Task: estimate the SevenNet-l3i5 (machine-learned potential) result for ordered CoS$_{0.25}$Te$_{0.75}$ (P4mm) (remark: doubtful: it includes the strain energy of another functional's geometry).
Answer: formation energy per atom -0.24 eV per atom

Q: What does vdW-DF2 give for Sc$_{2}$Te$_{3}$ (scandium sesquitelluride) (Fddd) (+0.5% (100) biaxial strain)?
A: The calculated band gap is 0.32 eV.